Computed values

Calculations on KAuPo [Pmma] with HSE06 with spin-orbit coupling yield a HSE06+SOC band gap of 0.74 eV, a signed inversion gap at the HSE06 level (positive if normal, negative if inverted) of 0.94 eV and a topological energy gap from the HSE06 hybrid functional of 0.00 eV.
Calculations on Na2BaPb [Pmmn] with HSE06 with spin-orbit coupling yield a HSE06+SOC band gap of 0.00 eV, a signed inversion gap at the HSE06 level (positive if normal, negative if inverted) of -0.13 eV and a topological energy gap from the HSE06 hybrid functional of 0.00 eV.